Simulation summary

| Crystal | Space group | Case | Functional | Result |
|---|---|---|---|---|
| Be1 Hg3 S4(100) surface | I-42m | 11.2 Å thick | r2SCAN | computed smallest direct gap 1.039 eV |
| Co1 Fe4 | Fmmm | - | r2SCAN+rVV10 | volume 11.4 Å³/atom |
| Ca2IrPt3Al4 | C222 | Ga substituting for Al (site 1 of 3), 1 in 12 | r2SCAN | substitution energy 0.40 eV |
| In2AlAs3 | C2221 | Ge substituting for As (next to 2 Al and 2 In), 1 in 12 | r2SCAN | computed widest gap near the Fermi level 0.677 eV; computed gap between filled and empty levels 0.000 eV |